Computed values

Within HSE06, Mg4MnNi7 (P2/m) (far pair) is found to have a DOS within ~0.4 eV of EF of 0.293 states/eV per atom and a largest atomic spin magnetic moment of 3.921 μB.